Calculated properties

crystal; space group; system; theory; remark; result; measured
In1 Mn1 Pd4; P2/m; -; DFT-r2SCAN; -; atomic volume 15.7 Å³/atom; -
ordered Cs0.5Rb0.5Sc2Hf3N6; P2/m; -; DFT-r2SCAN; with most of the surface rearranged; elongation of the Wulff shape 1.32; -
(0001) C2 Hg1 Sb2 Zr3 surface; R-3m; terminated at a different atomic plane; DFT-r2SCAN; -; workfunction 5.02 eV; -
Co18 Cu11 Ir1 Ni14; R3m; -; DFT-r2SCAN; the magnetic order is undecided; "largest atomic magnetic moment 2.01 μ_B; saturation magnetization 1.04 T; magnitude of the spin polarization at the Fermi level 56 %; energy by which FM order is favored over the best competing order 0.0 meV per magnetic atom"; -
Na2BeSiSe4; C2/c; (111) surface; DFT-r2SCAN; -; ionization energy 4.94 eV; -
B7 Si1 Ti4; P-3m1; -; DFT-r2SCAN; -; magnetic moment 0.00 μ_B/atom; -
AgWS2I; P2/c; interstitial Ag; r2SCAN+rVV10, against HSE06's band edges; -; "donor ionization energy ΔED from the conduction band edge 0.51 eV; acceptor energy level EA measured from the top of the valence band 1.21 eV; depth of the deepest CTL from the closest band edge 0.51 eV"; -
Co1 Fe5 Hf1 Sc2; R-3m; -; DFT-r2SCAN; -; atomic volume 14.5 Å³/atom; -
MnCoGe; Pnma; -; DFT-r2SCAN; -; atomic volume 13.0 Å³/atom; -
Ir1 Li1 Sn1 Ti1; F-43m; -; r2SCAN+rVV10; -; "ρ_calc 9.92 g/cc; cohesive energy per atom 5.16 eV atom⁻¹"; -
(101) Be6 Ni5 surface; Immm; without spin polarization; DFT-r2SCAN; -; workfunction 4.49 eV; -
(100) C3 Te1 Y2 surface; C2/m; -; r2SCAN+rVV10; -; γ_surf 0.61 J m⁻²; -
HfNb2O7; Pa-3; -; DFT-r2SCAN; -; calculated band-gap energy 4.27 eV; -
AlB2-type ScB2; P6/mmm; (10-11) surface; DFT-r2SCAN; -; workfunction 3.74 eV; ScB2 (P6/mmm): work function 2.9 eV (298 K)
(211) Co1 Na1 Ni2 O6 surface; I4_1/amd; without spin polarization; r2SCAN+U+rVV10; may be polar; γ_surf 1.75 J m⁻²; -
(332) B1 Ni2 surface; I4/mcm; without spin polarization; DFT-r2SCAN; -; γ_surf 2.54 J m⁻²; -
Li4Cr5F30; P-1; -; r2SCAN+U+rVV10; -; "ρ_calc 3.27 g/cc; energy above the convex hull of competing phases 2 meV atom⁻¹"; -
Cu1 O6 Pt3; Cmmm; -; DFT-r2SCAN; the magnetic order is undecided; "largest atomic magnetic moment 0.58 μ_B; saturation magnetization 0.09 T; magnitude of the spin polarization at the Fermi level 45 %; energy by which FM order is favored over the best competing order -1 meV per magnetic atom"; -
Ba2 F7 H1 Mo2 O5; P1; -; DFT-r2SCAN; -; atomic volume 14.8 Å³/atom; -
Ag2MoO5; C2/c; -; r2SCAN+U; -; calculated band-gap energy 0.16 eV; -
KH4B5C2O8; Pma2; -; DFT-r2SCAN; -; "ρ_calc 1.74 g/cc; energy above the convex hull of competing phases 68 meV atom⁻¹; cohesive energy per atom 5.76 eV atom⁻¹"; -
ordered Mg0.6Hg0.4BeF4; Fddd; -; DFT-r2SCAN; -; magnetic moment 0.00 μ_B/atom; -
LiCa4GaAs2Te3; P2/m; (101) surface; r2SCAN+rVV10; -; γ_surf 0.56 J m⁻²; -
(021) Ag2 Te3 Ti1 surface; C2/m; -; r2SCAN+rVV10; -; γ_surf 0.21 J m⁻²; -